Computed values

Compound  Space group  Case  Theory  Result
Cd3ZnSTe3  R3m  (11-20) surface, 6.6 Å film  DFT-r2SCAN  calculated Eg^dir 1.938 eV
Rh2Ni3  R-3m  (10-11) surface, 4.5 Å film  SevenNet-l3i5 (machine-learned potential)  surface energy σ 1.9 J/m2